Simulation summary

We ran DFT-r2SCAN on AuF6Pd [P-1] and found that its hole mass m_h at 15 degrees from [01−1] is 0.68 m₀ and its hole mass m_h at 11 degrees from [011] is 6.2 m₀.

When BaCaN3Ta [Cmcm] is calculated with DFT-r2SCAN, the c-axis hole effective mass is 0.47 m₀, the hole effective mass along the a axis is 0.83 m₀ and the effective mass of holes in the b direction is 4.8 m₀.

When C22H24N2O6 [P-1] is calculated with r2SCAN+rVV10, the hole mass m_h at 16° off the b-axis is 1.3 m₀ and the m_h* (16° from a*) is 2.0 m₀.

We ran DFT-r2SCAN on As2Fe3Ti2 [R3m] and found that its ab-plane hole mass is 0.71 m₀ and its c-axis hole effective mass is 1.4 m₀.

When BaK2S4Zn2 [C2/m] is calculated with r2SCAN+rVV10, the effective mass of holes in the b direction is 0.45 m₀, the m_h at 13° to the (001) plane normal is 6.9 m₀ and the hole effective mass at 13 degrees from the crystallographic a direction is 13 m₀.

We ran r2SCAN+rVV10 on C19H15N3OS [P21] and found that its m* of holes at 18° from the c-axis is 6.7 m₀, its effective mass of holes in the b direction is 17 m₀ and its m_h* (18° from a*) is 24 m₀.

When Cs5PaS5 [C2] is calculated with r2SCAN+rVV10, the m* of holes at 2° from the c-axis is 1.5 m₀ and the m_h* (2° from a*) is 20 m₀.

We ran r2SCAN+rVV10 on S3SbSc [P2_1/m] and found that its hole effective mass at 13 degrees from the crystallographic a direction is 0.35 m₀, its m_h at 13° to the (001) plane normal is 0.81 m₀ and its effective mass of holes in the b direction is 1.2 m₀.